First-principles data

Within r2SCAN, orthorhombic SnIn3Ag4 in #25 (remark: doubtful: it includes the strain energy of another functional's geometry) is found to have an energy of formation of 0.02 eV per atom.